Calculated properties

Ta12MoO33 in No. 5 | DFT-r2SCAN | wavenumber of the highest-lying longitudinal polar phonon: 1039 cm⁻¹
ordered Ba0.5Sr0.5MnO3 in No. 194 | r²SCAN+U and HSE06 | wavenumber of the highest-lying longitudinal polar phonon: 773 cm⁻¹
La3AlS6 in No. 36 | r²SCAN and r²SCAN+rVV10 | wavenumber of the highest-lying longitudinal polar phonon: 467 cm⁻¹
MgV3O8 in No. 15 | r²SCAN+U and HSE06 | wavenumber of the highest-lying longitudinal polar phonon: 1062 cm⁻¹
CaGd2O4 in No. 62 | r²SCAN and HSE06 | wavenumber of the highest-lying longitudinal polar phonon: 631 cm⁻¹
K2Be2Si6O15 in No. 36 | DFT-r2SCAN | wavenumber of the highest-lying longitudinal polar phonon: 1252 cm⁻¹
Cu4TiTe4 in No. 121 | DFT-r2SCAN | wavenumber of the highest-lying longitudinal polar phonon: 285 cm⁻¹
V3Mo(PO4)6 in No. 1 | r²SCAN+U and HSE06 | wavenumber of the highest-lying longitudinal polar phonon: 1205 cm⁻¹
HgGa4As4Se in R3m | r²SCAN and r²SCAN+rVV10 | wavenumber of the highest-lying longitudinal polar phonon: 283 cm⁻¹
RbV5S8 in No. 8 | r²SCAN+U and HSE06 | wavenumber of the highest-lying longitudinal polar phonon: 406 cm⁻¹
AgNiInF6 in P-31c | r²SCAN+U and HSE06 | wavenumber of the highest-lying longitudinal polar phonon: 501 cm⁻¹
ZnIn2Se3S in P1 | r²SCAN and r²SCAN+rVV10 | wavenumber of the highest-lying longitudinal polar phonon: 327 cm⁻¹
Bi2(SeO4)(TeO3)2 in C2/c | DFT-r2SCAN | wavenumber of the highest-lying longitudinal polar phonon: 895 cm⁻¹
Na2BaSi2O6 in P21 | DFT-r2SCAN | wavenumber of the highest-lying longitudinal polar phonon: 1100 cm⁻¹
ordered Mg0.5Zn0.5S in No. 122 | DFT-r2SCAN | wavenumber of the highest-lying longitudinal polar phonon: 408 cm⁻¹
CuC4N2H4Cl2 in No. 12 | r²SCAN+rVV10 and HSE06 | wavenumber of the highest-lying longitudinal polar phonon: 3226 cm⁻¹
AgGaAl4S8 in No. 111 | DFT-r2SCAN | wavenumber of the highest-lying longitudinal polar phonon: 515 cm⁻¹
VO2 in Pbca | r²SCAN+U and HSE06 | wavenumber of the highest-lying longitudinal polar phonon: 893 cm⁻¹
Pr2NiZrO6 in No. 14 | r²SCAN+U and HSE06 | wavenumber of the highest-lying longitudinal polar phonon: 651 cm⁻¹
ordered Sr0.5Ca0.5CuF4 in No. 82 | r²SCAN and HSE06 | wavenumber of the highest-lying longitudinal polar phonon: 555 cm⁻¹
Ca2RuH6 in No. 225 | DFT-r2SCAN | wavenumber of the highest-lying longitudinal polar phonon: 1647 cm⁻¹
CaScMo2O8 in I-4 | r²SCAN+U and HSE06 | wavenumber of the highest-lying longitudinal polar phonon: 887 cm⁻¹
MgMn2Si4O12 in C2 | r²SCAN+U and HSE06 | wavenumber of the highest-lying longitudinal polar phonon: 1188 cm⁻¹
CuGeO3 in No. 148 | r²SCAN and HSE06 | wavenumber of the highest-lying longitudinal polar phonon: 881 cm⁻¹
RbAg3Cd(CN)6 in No. 149 | DFT-r2SCAN | wavenumber of the highest-lying longitudinal polar phonon: 2218 cm⁻¹
CaMnTeO6 in No. 149 | r²SCAN+U and HSE06 | wavenumber of the highest-lying longitudinal polar phonon: 740 cm⁻¹
KLaSiSe4 in P21 | r²SCAN and r²SCAN+rVV10 | wavenumber of the highest-lying longitudinal polar phonon: 473 cm⁻¹
double perovskite CaMnTi2O6 in No. 105 | r²SCAN+U and HSE06 | wavenumber of the highest-lying longitudinal polar phonon: 793 cm⁻¹
TiTaO4 in No. 65 | PBEsol+U | wavenumber of the highest-lying longitudinal polar phonon: 800 cm⁻¹
BaGa4O7 in No. 31 | DFT-r2SCAN | wavenumber of the highest-lying longitudinal polar phonon: 797 cm⁻¹
Ba3Ca2Si2N6 in No. 15 | DFT-r2SCAN | wavenumber of the highest-lying longitudinal polar phonon: 868 cm⁻¹
ZrNbO4F in No. 17 | DFT-r2SCAN | wavenumber of the highest-lying longitudinal polar phonon: 930 cm⁻¹